DFT results

ScBN2 (#8), +2.4% biaxial strain in the (100) plane, other dimensions held
functional: DFT (PBEsol)
calculated direct gap Eg,dir: 0.587 eV

B2NP (P-6m2)
functional: r2SCAN+rVV10
directionally averaged hole effective mass (harmonic mean): 0.121 mₑ